Computed values

Formula & Space group & Case & Functional & Result \\
\hline
CrB-type YSi & - & substitutional Ge on the Si site (GeSi), 1 in 16 & r2SCAN+D3(BJ) & DOS within ~0.4 eV of E_F 0.486 states/eV per atom \\
AgCu7 & Cmmm & - & r2SCAN meta-GGA & DOS within ~0.4 eV of E_F 0.280 states/eV per atom \\
Sc₂HfS₄ & Cmmm & neutral Sc vacancy defect (VSc), 28-atom cell & r2SCAN+SOC & DOS within ~0.4 eV of E_F 0.340 states/eV per atom \\
Sn4SbAs2 & I-42m & Cd substituting for Sb, 1 in 5 & DFT-LDA & DOS within ~0.4 eV of E_F 0.295 states/eV per atom \\
ZrVRh₆ & P4/mmm & - & HSE06 hybrid DFT & DOS within ~0.4 eV of E_F 0.480 states/eV per atom \\
alpha-Sn & Fd-3m & - & LDA+SOC & DOS within ~0.4 eV of E_F 0.098 states/eV per atom \\
Ga₂Al₆N₅P₃ & Cm & substitutional Ge on the P site (GeP) (site 1 of 3), 1 in 9 & HSE06 hybrid DFT & DOS within ~0.4 eV of E_F 0.064 states/eV per atom \\
Ni₃CuAl₄ & Im3̄m & - & DFT (PBEsol) & DOS within ~0.4 eV of E_F 0.345 states/eV per atom \\
Hf₄AlC₃ & P6₃/mmc & substitutional N on the C site (NC) (site 1 of 2), 16.7% N & SCAN & DOS within ~0.4 eV of E_F 0.269 states/eV per atom \\
LaYGeSe & R3m & neutral antisite Ge on the Se sublattice (GeSe), 28-atom cell & HSE06 hybrid DFT & DOS within ~0.4 eV of E_F 0.367 states/eV per atom \\
HfZr3C2N2 & Pmm2 & - & r2SCAN+SOC & DOS within ~0.4 eV of E_F 0.225 states/eV per atom \\
WMoSn & I4/mmm & Nb substituting for Mo, 1 in 10 & r2SCAN+SOC & DOS within ~0.4 eV of E_F 0.369 states/eV per atom \\
InGaCuO₄ & Cm & - & SCAN & DOS within ~0.4 eV of E_F 0.098 states/eV per atom; spin polarization near the Fermi level -88.06 %; largest local magnetic moment (spin contribution) 0.705 Bohr magnetons \\
Au₂Ga₂Sb & P6₃/mmc & - & LDA (VWN) & DOS within ~0.4 eV of E_F 0.364 states/eV per atom \\
AuIn & P6₃/mmc & substitutional Hg on the In site (HgIn), 1 in 16 & HSE06 hybrid DFT & DOS within ~0.4 eV of E_F 0.364 states/eV per atom \\
SrRh2As2 & I4/mmm & Sn substituting for As, 1 in 10 & DFT (PBEsol) & DOS within ~0.4 eV of E_F 0.645 states/eV per atom \\
Ta₂W₃Mo₄ & P3̄m1 & - & DFT (PBEsol) & DOS within ~0.4 eV of E_F 0.424 states/eV per atom \\
D019 MoCo3 & P63/mmc & Au substituting for Mo, 1 in 6 & vdW-DF-C09 & DOS within ~0.4 eV of E_F 1.152 states/eV per atom; spin polarization near the Fermi level -15.14 %; net spin magnetization integrated over the cell 10.17 Bohr magnetons; largest local magnetic moment (spin contribution) 0.866 Bohr magnetons \\
Sc₆Bi₃Te₂S & C2/m & - & HISS+SOC & DOS within ~0.4 eV of E_F 0.430 states/eV per atom; ΔH_mix relative to Sc₂BiTe (R3̄m) and Sc₂BiS (R3̄m) 14.79 meV/atom \\
Pd₂In₃ & P3̄m1 & - & WC & DOS within ~0.4 eV of E_F 0.292 states/eV per atom \\
A15 Cr₃Si & - & substitutional Ir on the Cr site (IrCr), 1 in 24 & r2SCAN+rVV10 & DOS within ~0.4 eV of E_F 0.694 states/eV per atom \\
D024 TiPt₃ & - & - & HISS & DOS within ~0.4 eV of E_F 0.224 states/eV per atom \\
Ti₄C₃O & Cmmm & substitutional Ge on the C site (GeC) (site 2 of 2), 1 in 12 & DFT-LDA & DOS within ~0.4 eV of E_F 0.360 states/eV per atom \\
MnAl & Pm3̄m & substitutional Fe on the Mn site (FeMn), 1 in 16 & HSE06 hybrid DFT & DOS within ~0.4 eV of E_F 0.302 states/eV per atom; spin polarization near the Fermi level -51.55 %; net spin magnetization integrated over the cell 58.03 Bohr magnetons; largest local magnetic moment (spin contribution) 4.004 Bohr magnetons \\